Crystal & Symmetry & System & Theory & Remark & Surface energy σ [J/m2] \\
\hline
ZrTiCo₄ & #216 & (1 0 0) face & DFT (r2SCAN) & - & 2.51 \\
Ag₂HgSiSe₃S & #31 & (1 1 0) face & r2SCAN+rVV10 & - & 0.33 \\
Sr₂₃BeHf₄O₃₂ & #65 & (1 1 0) face & DFT (r2SCAN) & perhaps lowered by a distortion & 0.60 \\
Pb₂HfF₈ & #12 & (2 0 1̄) face & DFT (r2SCAN) & - & 0.24 \\
MgBeSn₂P₄ & #82 & (1 2 3) face & r2SCAN+rVV10 & may be polar & 1.11 \\
Ca₇LaF₁₆ & #225 & (1 1 1) face & DFT (r2SCAN) & - & 0.41 \\
Au2TlBi2 & P4/nmm & (102) surface & r2SCAN+rVV10 & - & 0.48 \\
SnGe2Si & I-42d & (103) surface & DFT (r2SCAN) & - & 1.10 \\
ScRu₂ & #194 & (202̄1) face & r2SCAN+rVV10 & - & 2.73 \\
LaNi₄Bi₁₂ & #204 & (1 0 0) face, NSP calculation & r2SCAN+rVV10 & - & 0.61 \\
AgCuZnSiTe₄ & #82 & (1 0 2) face & r2SCAN+rVV10 & - & 0.52 \\
Ca5ZnO6 & C2/m & (101) surface & r2SCAN+rVV10 & - & 0.88 \\
MgCdSe2 & P-4m2 & (113) surface & r2SCAN+rVV10 & - & 0.68 \\
Hf₃Co₂Zn₃ & #189 & (101̄0) face & DFT (r2SCAN) & - & 1.76 \\
Fe₂Co₅Be & #55 & (0 0 1) face & DFT (r2SCAN) & - & 2.42 \\
SmCu₆In₆ & #71 & (0 1 0) face & DFT (r2SCAN) & - & 1.02 \\
CaPtCu & #74 & (0 0 1) face & DFT (PBEsol) & - & 1.23 \\
Y₄Fe₃Al₁₆ & #123 & (1 1 0) face & DFT (r2SCAN) & - & 1.51 \\
Lu₁₆Bi₁₅AuO₄₈ & #146 & (011̄2) face & DFT (r2SCAN) & perhaps lowered by a distortion & 0.74 \\
Tl2Cu2S3 & Pnma & (010) surface & DFT (r2SCAN) & - & 0.26 \\
PbY₂O₂ & #139 & (1 0 3) face & DFT (r2SCAN) & - & 0.80 \\
YSb₃O₉ & #11 & (0 0 1) face & DFT (r2SCAN) & - & 1.44 \\
CsLu2CuSe4 & Cmcm & (130) surface & DFT (r2SCAN) & - & 0.37 \\
AgSnTe₂ & #166 & (101̄7) face & r2SCAN+rVV10 & - & 0.51 \\